Simulation summary

crystal & symmetry & case & theory & remark & result \\
\hline
tetragonal (P42/nmc) Hf0.5Zr0.5O2 with Sm on 18.8% of the cation sites and compensating vacancies on 4.69% of the O sites & - & stress-free, one quasi-random Hf13Zr13Sm6O61 cell & DFT (r2SCAN) & not checked against measurements; the tetragonal cell is distorted, and is tetragonal only on average; nearer to cubic than to tetragonal & shortest edge of the pseudocubic cell 5.165 Å; middle edge of the pseudocubic cell 5.174 Å; longest edge of the pseudocubic cell 5.190 Å \\
In-Zn-O in the amorphous phase (In:Zn at. ratio 1:3) & - & O atom (bonded to 2 In and 2 Zn; to 2 In and 3 Zn without the defect; 2.84 Å from the defect) at interstitial H (charge -1; as a hydroxyl; nearest metals Zn at 2.3 Å, Zn at 2.4 Å, In at 2.7 Å, Zn at 2.7 Å and Zn at 2.8 Å) & DFT (r2SCAN) & not checked against measurements; a learned potential made the glass; it may ionize in a larger cell; metals trap two of the electrons, and in HSE06 such forms are almost never as stable as charge +1; without the cell's charged background, about 0.2 eV higher per unit of positive charge; with the core hole its sign may differ & initial-state O 1s binding-energy shift (relative to its element's mean in the defect-free film) -0.09 eV; initial-state O 1s binding-energy shift (relative to the same atom without the defect) -0.34 eV \\
nickel monosilicide & Pnma & 0.2 at% Ni above stoichiometry & PBEsol + transition-state theory with r2SCAN vibrations & the same calculation in r2SCAN missed its lab check on diffusion in compounds; a lower path may exist & Arrhenius activation energy at 300 °C of the net-transport (not tracer) diffusivity of Si (along b) 1.62 eV; log10 of the net-transport (not tracer) diffusivity of Si in cm²/s at 100 °C (along b) -25.5; log10 of the net-transport (not tracer) diffusivity of Si in cm²/s at 300 °C (along b) -18.1; log10 of the net-transport (not tracer) diffusivity of Si in cm²/s at 400 °C (along b) -16.0 \\
Ir(111) surface with a 1/4 ML (2×2) oxygen overlayer in fcc hollow sites & - & Si atom (in SiH2; bonded to 2 H, and to O and Ir of the surface) of reacted SiH4 (split into SiH2 (on Ir and O) and 2 × H (on Ir)), surface coverage 0.98 nm⁻² & r2SCAN on r2SCAN+rVV10 geometries & other products may be lower & Bader charge of Si (ground state) 2.62 e; Bader charge of Si (with the core hole, counting its charge) 1.74 e; adsorbate's gain of Bader electrons with the core hole (which overstates the charge transfer) 1.20 \\
freestanding (001)-oriented ZrO$_{2}$ thin film 7 cation layers thick, cut from the ferroelectric orthorhombic Pca2_1 phase & - & polar axis [001], no adsorbates, faces labeled by the initial (as-cut) polarization direction & r2SCAN+rVV10 & this method missed its lab check; the film left that phase as it relaxed, and what it became depends on the search & change from the bulk in the spacing between cation layers 1 and 2 (counted from the polarization's positive face) 7.3 %; change from the bulk in the spacing between cation layers 2 and 3 (counted from the polarization's positive face) 4.2 %; change from the bulk in the spacing between cation layers 3 and 4 (counted from the polarization's positive face) 4.5 %; change from the bulk in the spacing between cation layers 4 and 5 (counted from the polarization's positive face) 4.3 %; change from the bulk in the spacing between cation layers 5 and 6 (counted from the polarization's positive face) 4.4 %; change from the bulk in the spacing between cation layers 6 and 7 (counted from the polarization's positive face) 4.7 % \\
the gas-phase dissociation Si(SiCl3)Cl2⁻ → SiCl2⁻ + SiCl3 & - & - & ωB97M-V//ωB97X-D3(BJ) & not checked against measurements & dissociation energy at 0 K 3.56 eV \\
CaZn$_{11}$ & I4$_{1}$/amd & r²SCAN geometry & hybrid DFT (HSE06) & - & ballistic conductance per area (across the (001) plane) 0.287 ×10¹⁵ S/m²; ballistic conductance per area (across the (100) plane) 0.333 ×10¹⁵ S/m²; ballistic conductance per area (across the (110) plane) 0.326 ×10¹⁵ S/m²; ballistic conductance per area (across the (101) plane) 0.313 ×10¹⁵ S/m²; ballistic conductance per area (across the (111) plane) 0.321 ×10¹⁵ S/m² \\
wurtzite aluminium nitride & P6$_{3}$mc & interstitial carbon, charge +3, spin 1/2, about C3v symmetry, nucleus: Al with 4 N at 1.81 to 1.94 Å and 1 C at 2.24 Å, 2.24 Å from the atom with the most spin, mean of 3 alike & hybrid DFT (HSE06) & this charge is never the stable one; a lower, rearranged state exists; the isotropic part lacks core polarization & principal ²⁷Al hyperfine value (smallest in size) 0.58 MHz; principal ²⁷Al hyperfine value (middle in size) 1.29 MHz; principal ²⁷Al hyperfine value (largest in size) 2.19 MHz \\
clean TiN(100) surface & - & reaction InCp → C5H4In* + H* (by C-H scission, on the surface's metal atoms; InCp = (cyclopentadienyl)indium), cell footprint 1.16 nm², gas pressure set to 10 Pa & transition-state theory on optB88-vdW//r2SCAN+rVV10 & r2SCAN+rVV10 missed its lab check on sticking probabilities; its electronic state is in doubt; with estimated vibrations & log10 of the rate constant of the reaction from the adsorbed state in s⁻¹ (250 °C) -2.8 \\
Ge(100)-(2×1), with one H on each dimer atom & - & band of the antisymmetric N-C stretch of CH3 bonded to N (mixed with the skeletal bend at Hf bonded to Ge and three N; rock of CH3 bonded to N; 3 modes per cell) at the reacting site after the step Ge-H* + Hf(NMe2)4 → Ge-Hf(NMe2)3* + HNMe2, 1.3 nm² cell & DFT-PBEsol & not checked against measurements; the product may have lower forms; rough, from few k-points & infrared intensity (per cell, summed over both in-plane directions) 98 km/mol \\
a single S adatom on bare θ-TaN(0001), ending in Ta & - & - & rev-vdW-DF2 & - & distance to the nearest Ta atom (at the easiest hop's saddle) 2.39 Å; height above the clean surface's outermost atom (at the easiest hop's saddle) 1.88 Å; Bader charge (at the easiest hop's saddle) -0.99 e; magnitude of its Hirshfeld spin moment (at the easiest hop's saddle) 0.00 μB \\
gaseous BiMe & - & - & ωB97M-V//PBE0-D3(BJ) & - & ground-state spin multiplicity 3 \\
Co(CO)$_{3}$(NO) on O-precovered Ru(0001) (quarter monolayer, hcp hollows, 2×2 periodicity) & - & 0.99 intact molecules per nm² & vdW-DF2 & - & shortest bond from adsorbate Co to surface Ru 2.72 Å \\
the gas-phase dissociation CoClBr2 → CoClBr + Br & - & - & PBE0-D3(BJ)//ωB97X-D3(BJ) & not checked against measurements & bond dissociation energy at 0 K 1.45 eV \\
amorphous In-Ga-Zn-O (In:Ga:Zn = 3:2:1) & - & O atom (bonded to 2 In and 1 Zn; 3.36 Å from the defect) at an O vacancy holding one H (charge -1; as H on metal; the missing O was bonded to 2 In and 2 Ga; nearest metals Ga at 2.0 Å, In at 2.1 Å, In at 2.2 Å, Ga at 2.2 Å and In at 3.5 Å) & LAK on r2SCAN geometries & such values missed their lab check; a learned potential made the glass; metals trap two of the electrons, and in HSE06 such forms are almost never as stable as charge +1 & quadrupole coupling C_Q of ¹⁷O 4.48 MHz \\
gas-phase dissociative electron attachment e⁻ + SnMeEt → SnMe + C2H5⁻ & - & - & B2GP-PLYP-D3(BJ)//ωB97X-D3(BJ) & not checked against measurements & thermochemical threshold energy at 0 K 2.49 eV \\
h-BN & P63/mmc & O on N's site & r2SCAN+rVV10 & - & unpaired electrons (charge +1) 0.0; unpaired electrons (charge 0) 1; unpaired electrons (charge -1) 0.0 \\
AlI$_{3}$(ads) on clean Cu(111) & - & 1.14 intact molecules per nm² & rev-vdW-DF2 & the same calculation in r2SCAN+rVV10 missed its lab check; partly dissociated, with a bond stretched by over 18%; counts from the monomer, though the vapour can be largely dimers & adsorption energy (negative if bound) -2.36 eV \\
fcc Ag Σ17 [1$\bar{1}$0](334) symmetric tilt GB & - & - & DFT (r2SCAN) & not checked against measurements; a lower structure may exist; may depend on the cell's size & work of separation to the crystal's plain, relaxed faces 1.62 J/m² \\
Si substituting for Cu at the (211) twin boundary in θ-CuAl2 & - & 2.71 solute atoms/nm² & DFT (r2SCAN) & may include another fault beside the boundary & shortest Si-Cu distance 2.33 Å; shortest Si-Al distance 2.63 Å; Bader charge of the Si solute -1.53 e; expansion normal to the boundary, relative to the clean one 0.01 Å \\
gas-phase reaction Hf(CH3O)3Cp + Si(NH2)4 → Hf(CH3O)2(NH2)Cp + Si(NH2)3(OCH3) & - & second reactant: a molecular model of an amino group; surface modeled: silicon nitride & ωB97M-V//ωB97X-D3(BJ) & not checked against measurements; another of the model's groups binds in the highest saddle, which may lie too low & transition-state enthalpy at 298 K (relative to the separated reactants, singlet path, step 2 of 2) -24.5 kJ/mol \\
β-Si3N4(0001) with 6.0 NH2 and 6.0 NH per nm² & - & band of the skeletal bend at CH bonded to two C and Hf (mixed with the bend of CH bonded to two C and Hf; 2 modes per cell) at the reacting site after the step N-H* + Hf(MeCp)2Me(OMe) → N-Hf(MeCp)2(OMe)* + CH4, 1.5 nm² cell & r2SCAN+rVV10 & the product may have lower forms & share of the named motion in the band 48 % \\
a free-standing (100) film of 6 cation layers cut from monoclinic (P21/c) Hf0.5Zr0.5O2 & - & Hf and Zr in alternate planes, in-plane lattice relaxed, with areas as cut, bare & one-shot HSE06 on r2SCAN+rVV10 orbitals and geometries & not checked against measurements; the k-mesh can miss a band edge & electron affinity (from the bulk band edge, mean of both faces) 3.12 eV \\
polar orthorhombic ZrO$_{2}$ whose cation sites are 12.5% Y and 6.25% Ce, with 3.12% of the O sites vacant to compensate & - & zero stress, single Zr$_{26}$Y$_{4}$Ce$_{2}$O$_{62}$ SQS, single domain, axis 1 ∥ long axis, axis 3 ∥ P (fluorite reference) & r2SCAN+rVV10 & the polar phase is strongly distorted & clamped-ion piezoelectric constant e33 0.41 C/m²; internal-strain part of the piezoelectric constant e33 -0.78 C/m²; clamped-ion elastic constant C33 415 GPa \\